We ran hybrid DFT (HSE06) on Hf3Zr2Ti2N7(001) in C2/m (slab thickness = 13.9 Å) (remark: doubtful: it includes the strain energy of another functional's geometry) and found that its specific surface energy is 2.29 J/m^2.
When InGaAl2O6(100) in C2/c (slab thickness = 8.0 Å) is calculated with rMS-RPBEl (remark: doubtful: it includes the strain energy of another functional's geometry), the specific surface energy is 0.17 J/m^2.
When strontium selenite in P2_1/m is calculated with hybrid DFT (HSE06), the computed bandgap is 5.11 eV.
We ran hybrid DFT (HSE06) on Fe9O10 in P-1 (remark: not the ground state) and found that its electronic density of states near the Fermi level (within about 0.4 eV) is 0.026 states/eV per atom, its spin polarisation near the Fermi level is -100 % and its maximum local spin moment is 4.001 μ_B.